Calculated properties

r2SCAN gives ZrMo3B2C2 (Amm2, #38) a net spin moment of 0.00 μB/atom. HSE06 predicts that NiIn7V8O32 (C2/m, #12) has a ρ of 4.64 g cm⁻³ and a formation energy ΔEcp relative to the most competing phases of 29 meV/atom. r2SCAN predicts that Rb3GdBr6 (C2/c) (remark: the magnetic order is undecided) has a net spin moment of 0.70 μB/atom. r2SCAN+rVV10 predicts that the (100) Hg2Cd2ZnTe5 surface (I-4m2, #119) has a surface energy γ of 0.33 J/m2. r2SCAN+U predicts that Li2FeTiO4 (Cm, #8) has a net spin moment of 0.00 μB/atom. r2SCAN+D4 gives Bi2Se2S (R-3m, #166) a bulk modulus of 31 GPa. r2SCAN predicts that TbAsS (Pnma, #62) (remark: 4f moments left out) has a net spin moment of 0.00 μB/atom. r2SCAN+rVV10 gives CuCdGaS3 (P-4) a formation energy per atom of -0.71 eV atom⁻¹. PBEsol predicts that Ruddlesden-Popper Ba2ZrO4 (I4/mmm) has a calculated minimum direct band gap of 3.14 eV. r2SCAN gives the (100) MnGa2 surface (P4/mmm, #123) a surface energy γ of 1.16 J/m2. r2SCAN predicts that the (100) CaNi4Sn2 surface (I4/mcm, #140) (non-spin-polarized) has a surface energy γ of 1.21 J/m2. r2SCAN predicts that fcc Ag has a ρ of 10.36 g cm⁻³, a cohesive energy of 2.87 eV atom⁻¹ and a DOS at the Fermi level of 0.259 per eV per atom. Experimentally, Ag (Fm-3m) has a density of 10.49 g/cm³ (at STP) and a cohesive energy of 284 kJ/mol, or 2.94 eV per atom (heat of sublimation).